LaAl(BO3)2 (R-3) / r2SCAN meta-GGA / elastic stiffness constant C15: -33.1 GPa
Cr12P7 (P-6) / r2SCAN meta-GGA / elastic stiffness constant C11: 209 GPa / elastic stiffness constant C12: 18.8 GPa / elastic stiffness constant C13: 55.9 GPa / elastic stiffness constant C33: 234 GPa / elastic stiffness constant C44: 105 GPa
CoAuTe4 (P2/m) / r²SCAN+rVV10 / elastic stiffness constant C46: 11.2 GPa
Bi2La4PSb (P2/m) / r²SCAN+rVV10 / elastic stiffness constant C11: 102 GPa / elastic stiffness constant C12: 31.5 GPa / elastic stiffness constant C13: 43.8 GPa / elastic stiffness constant C22: 101 GPa / elastic stiffness constant C23: 44.2 GPa / elastic stiffness constant C33: 89.8 GPa
Mg3Si2Sr (C2/m) / r2SCAN meta-GGA / elastic stiffness constant C11: 105 GPa / elastic stiffness constant C12: 25.2 GPa / elastic stiffness constant C13: 27.1 GPa / elastic stiffness constant C22: 97.9 GPa / elastic stiffness constant C23: 33.8 GPa / elastic stiffness constant C33: 83.6 GPa
Ca2Pd2Sc (P4/mbm) / r2SCAN meta-GGA / elastic stiffness constant C11: 92.1 GPa / elastic stiffness constant C12: 54.5 GPa / elastic stiffness constant C13: 47.4 GPa / elastic stiffness constant C33: 77.3 GPa / elastic stiffness constant C44: 32.2 GPa / elastic stiffness constant C66: 25.9 GPa
AgBaLaS3 (C2/m) / r²SCAN+rVV10 / elastic stiffness constant C11: 84.6 GPa / elastic stiffness constant C12: 34.2 GPa / elastic stiffness constant C13: 38.0 GPa / elastic stiffness constant C22: 106 GPa / elastic stiffness constant C23: 46.7 GPa / elastic stiffness constant C33: 85.8 GPa
SrAg2SiSe2S2 (C2) / r2SCAN meta-GGA / elastic stiffness constant C44: 22.5 GPa / elastic stiffness constant C55: 16.6 GPa / elastic stiffness constant C66: 15.3 GPa / elastic stiffness constant C15: -13.5 GPa / elastic stiffness constant C25: -3.1 GPa / elastic stiffness constant C35: -10.3 GPa
C9H6O7Sr (P-1) / r²SCAN+rVV10 / elastic stiffness constant C44: 4.1 GPa / elastic stiffness constant C55: 29.5 GPa / elastic stiffness constant C66: 7.7 GPa / elastic stiffness constant C14: -2.0 GPa / elastic stiffness constant C15: -2.7 GPa / elastic stiffness constant C16: -4.2 GPa
Ca2Rh2Sn3 (C2/m) / r2SCAN meta-GGA / elastic stiffness constant C11: 109 GPa / elastic stiffness constant C12: 49.4 GPa / elastic stiffness constant C13: 45.3 GPa / elastic stiffness constant C22: 155 GPa / elastic stiffness constant C23: 73.6 GPa / elastic stiffness constant C33: 142 GPa
Nb3O24Sc11 (P1) / r2SCAN meta-GGA / elastic stiffness constant C44: 101 GPa / elastic stiffness constant C55: 96.8 GPa / elastic stiffness constant C66: 101 GPa / elastic stiffness constant C14: 14.7 GPa / elastic stiffness constant C15: 4.5 GPa / elastic stiffness constant C16: 16.6 GPa
GdGeNi (Pnma) / r2SCAN meta-GGA / elastic stiffness constant C44: 74.3 GPa / elastic stiffness constant C55: 61.9 GPa / elastic stiffness constant C66: 57.7 GPa
SnSbO4 (Cmmm) / r2SCAN meta-GGA / elastic stiffness constant C11: 361 GPa / elastic stiffness constant C12: 16.0 GPa / elastic stiffness constant C13: 154 GPa / elastic stiffness constant C22: 374 GPa / elastic stiffness constant C23: 121 GPa / elastic stiffness constant C33: 398 GPa
BaAg2Si2 (I4/mmm) / r2SCAN meta-GGA / elastic stiffness constant C11: 115 GPa / elastic stiffness constant C12: 38.6 GPa / elastic stiffness constant C13: 52.4 GPa / elastic stiffness constant C33: 118 GPa / elastic stiffness constant C44: 52.0 GPa / elastic stiffness constant C66: 35.8 GPa
Co2Ge4InY4 (C2/m) / r2SCAN meta-GGA / elastic stiffness constant C11: 186 GPa / elastic stiffness constant C12: 62.8 GPa / elastic stiffness constant C13: 26.3 GPa / elastic stiffness constant C22: 171 GPa / elastic stiffness constant C23: 59.3 GPa / elastic stiffness constant C33: 180 GPa
LaPd2Y (Amm2) / r2SCAN meta-GGA / elastic stiffness constant C11: 106 GPa / elastic stiffness constant C12: 65.1 GPa / elastic stiffness constant C13: 75.5 GPa / elastic stiffness constant C22: 99.2 GPa / elastic stiffness constant C23: 57.0 GPa / elastic stiffness constant C33: 113 GPa